Simulation summary

Compound, Symmetry, System, Functional, Remark, Result
antifluorite potassium polonide, -, -, WC, doubtful, hole mass (harmonic mean over directions) 2.075 m_e
CaAg4P2 (001) surface, "P4_2/mnm, no. 136", slab thickness = 8.2 Å, HSE06, doubtful: it includes the strain energy of another functional's geometry, surface energy 0.69 J/m²
Ca2AsI (11-20) surface, "R-3m, no. 166", slab thickness = 10.8 Å, r²SCAN, -, ionization potential 3.92 eV
Ge11Si, P31m, "neutral Ge vacancy (site 2 of 5), 72-atom cell, Ge-rich", r2SCAN+D3(BJ)-ATM, -, defect formation energy 2.59 eV